Simulation summary

With LAK on r2SCAN geometries, we obtain for a Zn atom (bonded to 4 O; 3.23 Å from the defect) at interstitial H (charge -1; as H on metal; nearest metals Zn at 1.6 Å, Zn at 1.7 Å, Zn at 2.8 Å, Zn at 2.8 Å and Ga at 2.9 Å) in amorphous In-Ga-Zn oxide (In:Ga:Zn = 1:3:6) (remark: such values missed their lab check; a learned potential made the glass; usually not the lowest form at this charge; includes a lasting rearrangement of the glass) a ⁶⁷Zn C_Q of 33.8 MHz.
With DFT-r2SCAN, we obtain for a Zn atom (bonded to 4 O; to 3 O without the defect; 3.49 Å from the defect) at an O vacancy (charge 0; the missing O was bonded to 2 Ga and 1 Zn; nearest metals Ga at 1.6 Å, Ga at 1.8 Å, Zn at 2.5 Å, Zn at 3.0 Å and Zn at 3.4 Å) in amorphous gallium zinc oxide with an atomic Ga:Zn ratio of 1:5 (remark: such values missed their lab check; a learned potential made the glass; the sign means little, as η is near 1) a ⁶⁷Zn C_Q of 39.6 MHz and a quadrupolar asymmetry parameter ηQ of 0.95.
Calculations on a Zn atom (bonded to 3 O and 1 H; to 4 O without the defect; 1.66 Å from the defect) at interstitial H (charge -1; as H on metal; nearest metals Zn at 1.6 Å, Zn at 1.7 Å, Zn at 2.3 Å, Zn at 2.5 Å and Ga at 2.9 Å) in amorphous gallium zinc oxide with an atomic Ga:Zn ratio of 1:2 with HSE06 on r2SCAN geometries (remark: such values missed their lab check; a learned potential made the glass; usually not the lowest form at this charge) yield a ⁶⁷Zn C_Q of -31.8 MHz.